Formula & Case & Theory & Minimum nonbonded Br(ads)···Ru(surf) distance [Å] & Largest Δr(Br–Hf) upon adsorption [Å] \\
\hline
HfBr$_{4}$ on Ru(0001)-(1×1)-H with H in fcc hollow sites & molecular adsorption, coverage 0.99 nm⁻² & r²SCAN+rVV10 & 4.01 & 0.003 \\